Calculated properties

Calculations on NaFeCrF6 (space group #1) with PBE+U yield a volume of 13.2 Å³/atom.
With DFT (LDA), we obtain for Mn4Ni3Pd (space group #229) a calculated band gap of 0.00 eV.
Calculations on an ultrathin sheet of ZrSnS4 (same cell size and shape as ZrSnSe4) with DFT-PBE yield an electron affinity of 6.25 eV.
With LAK, we obtain for BaPbTi2O6 (space group #225) a calculated band gap of 2.33 eV.
Calculations on Cr2As (space group #129) (-1% (001) biaxial strain) with DFT (LDA) yield a lattice constant a of 3.424 Å, a lattice constant c of 6.230 Å, a density of 8.136 g/cm³, a mean distance to the nearest neighbour of 2.400 Å, a shortest distance from Cr to its first shell of neighbours of 2.389 Å and a longest distance from Cr to its first shell of neighbours of 2.666 Å. Experiment gives unstrained Cr2As (P4/nmm) a density of 7.04 g/cm³. Experiment gives unstrained Cr2As (tetragonal, P4/nmm) a = 3.62, c = 6.353 Å.
With DFT-PBE, we obtain for Heusler MnFe2Ge (remark: not the ground state) a density of 8.625 g/cm³, a mean distance to the nearest neighbour of 2.464 Å, a lattice constant a of 5.690 Å and a mean distance from the Fe site to its 8 nearest neighbours of 2.464 Å.
With DFT-PBEsol, we obtain for Zr2SiN3 (space group #164) a volume of 10.4 Å³/atom.
Calculations on NaNO3 (space group R32) (+2.25% shear strain between [1-100] and [0001]) with DFT-PBE yield an energy relative to the unstrained cell of 0.174 meV/atom and a shear stress of 0.180 GPa.
With DFT-PBE, we obtain for CuAu-ordered Ga2SbAs a lowest optical phonon at the zone centre (negative if imaginary) of 59.98 cm⁻¹.
Calculations on Hf3ZrO8 (space group #65) with DFT-PBEsol yield a formation energy of -3.59 eV/atom.
Calculations on Cd6S3Se2Te (space group #8) with Stillinger-Weber (force field) yield a lowest optical phonon at the zone centre (negative if imaginary) of 65.06 cm⁻¹.
With DFT-PBE, we obtain for ZrTi4N5 (space group #87) (under uniaxial strain of +2.4% in the [100] direction) a volume of 10.3 Å³/atom.